{"compound": "a-InGaZnO4 at a low density of 5.24 g/cm³", "system": "In atom (bonded to 6 O at 2.09 to 2.28 Å), defect-free, quenched sample 6", "method": "DFT-r2SCAN", "remark": "such values missed their lab check, which had only other elements; a learned potential made the glass", "¹¹⁵In quadrupole coupling C_Q (eQV_zz/h) [MHz]": -192, "asymmetry parameter of the nuclear quadrupole interaction": 0.64}
{"compound": "alpha-quartz SiO2", "system": "interstitial Mg (Mg_i), with the pure elements as reservoirs", "method": "DFT-HSE06", "remark": "a lower state may be missing; not checked against measurements", "formation energy with the Fermi level at midgap [eV]": -0.06, "most stable charge state with the Fermi level at midgap [e]": 2, "defect formation energy of the +2 charge state for EF at the valence band edge [eV]": -7.87, "defect formation energy of the 0 charge state for EF at the valence band edge [eV]": 3.01}
{"compound": "non-crystalline HfO2 with 6.7 surface OH groups per square nanometer", "system": "reaction O-H* + SiMe3Cl → O-SiMe3* + HCl (SiMe3Cl = chlorotrimethylsilane), 1.19 nm² cell", "method": "ωB97M-V//r²SCAN+rVV10", "remark": "not checked against measurements; one patch of a glass that a learned potential made", "reaction energy including product desorption, relative to the separated reactants [eV]": -0.25}
{"compound": "c-Si", "system": "vacancy (VSi), net spin 1 μB at charge +1 and 0 μB at charge 0", "method": "HISS", "remark": "the spin is unsure; may be wrong, to judge by measurements", "mass-weighted lattice relaxation ΔQ between the +1 and 0 charge states [amu^½ Å]": 6.06, "largest single-atom relaxation between charge states +1 and 0 [Å]": 0.48}
{"compound": "single Ru adatom at a B step (with a triangular microfacet) of Ru(0001), with Si in every third edge site", "method": "RPBE", "remark": "functionals disagree on its spin; the added element's arrangement is assumed", "energy change for attachment to the step from the lower terrace, relative to the terrace site [eV]": -0.304}